{"compound": "Ba2NiPdO6", "space_group": "P-3m1", "method": "r²SCAN+U", "average volume per atom [Å^3/atom]": 14}
{"compound": "orthorhombic AlCN2F", "space_group": "Pmmm", "method": "HSE", "average volume per atom [Å^3/atom]": 11}
{"compound": "orthorhombic Ag2Sr3O6", "space_group": "Pmmm", "method": "r²SCAN", "average volume per atom [Å^3/atom]": 16}
{"compound": "cubic rubidium telluride", "method": "r²SCAN+rVV10", "average volume per atom [Å^3/atom]": 51}